PBE gives a (11-20)-oriented hexagonal CdS surface (10.3 Å film) an E$_{vac}$ − E$_{CBM}$ of 4.26 eV. When CdS (P63mc) is measured, the electron affinity is 4.5 eV.
HSE06@PBE predicts that a neutral Te vacancy (next to 3 Ga) in a sheet of InGaTe2 (36-atom cell) (remark: doubtful) has an E$_{vac}$ − E$_{CBM}$ of 4.60 eV.
AM05 gives a (010)-oriented Ge$_{2}$NPO surface (Cc, No. 9) (9.3 Å film) an E$_{vac}$ − E$_{CBM}$ of 4.23 eV.
PBE+D3 predicts that the (11-20) surface of Hg2SSe (P3m1) (4.3 Å film) has an E$_{vac}$ − E$_{CBM}$ of 3.96 eV.
LDA gives a (001)-oriented rock-salt MgS surface (Fm-3m, No. 225) (15.5 Å film) an E$_{vac}$ − E$_{CBM}$ of 3.25 eV.
LDA gives the (11-20) surface of InSc$_{2}$N$_{3}$ (indium scandium nitride) (P3m1, No. 156) (6.9 Å film) an E$_{vac}$ − E$_{CBM}$ of 3.08 eV.
vdW-DF-C09 gives an atomically thin sheet of SnPtSe$_{4}$ (tin platinum selenide) (C2/m, No. 12) (1 layer) an E$_{vac}$ − E$_{CBM}$ of 4.70 eV.
HSE06@PBE gives a sheet of BAs (P3m1) (1 layer) an E$_{vac}$ − E$_{CBM}$ of 3.93 eV.
r2SCAN gives an atomically thin sheet of Ge$_{2}$SSe (P2$_{1}$/m, No. 11) (2 layers) an E$_{vac}$ − E$_{CBM}$ of 3.51 eV.
r2SCAN predicts that a (11-20)-oriented α-GeTe surface (8.4 Å film) has an E$_{vac}$ − E$_{CBM}$ of 4.09 eV. In the lab, GeTe (R3m) shows an electron affinity of 4.2 eV (2e+20 carriers per cm³, from Al-Al2O3-GeTe junction, tunnelling).
rev-vdW-DF2 predicts that a (001)-oriented Na$_{3}$AsS$_{4}$ surface (P-42$_{1}$c, No. 114) (14.4 Å film) has an E$_{vac}$ − E$_{CBM}$ of 4.44 eV.
WC predicts that a (010)-oriented Li$_{4}$SiGeO$_{6}$ surface (Cm, No. 8) (9.5 Å film) has an E$_{vac}$ − E$_{CBM}$ of 1.78 eV.
HSE06@PBE predicts that the (11-20) surface of LaAlH6 (R-3m) (16.1 Å film) has an E$_{vac}$ − E$_{CBM}$ of 2.69 eV.
RPBE predicts that a (11-20)-oriented In$_{2}$PSb surface (R3m, No. 160) (8.8 Å film) has an E$_{vac}$ − E$_{CBM}$ of 3.55 eV.
PBE+D3(BJ) predicts that an atomically thin sheet of skippenite (Bi$_{2}$Se$_{2}$Te) (R-3m, No. 166) (1 layer) has an E$_{vac}$ − E$_{CBM}$ of 4.72 eV.
PBE+D3(BJ) predicts that the (110) surface of zinc-blende CuCl (F-43m) (9.6 Å film) (remark: doubtful: the cells may differ in a second way, such as a distortion that only some of them made, so their differences needn't come from the stated change) has an E$_{vac}$ − E$_{CBM}$ of 4.09 eV.